Simulation summary

Ba₂HfS₂Se₂ [#139] by r2SCAN -> ΔE_f -2.2 eV per atom
Sn3Pb3S2Se4 [C2] by HISS (remark: doubtful: it includes the strain energy of another functional's geometry) -> energy of mixing ΔE_mix (reference states: Pb₃SSe₂ and Sn₃SSe₂, both in space group Immm) 20.67 meV atom⁻¹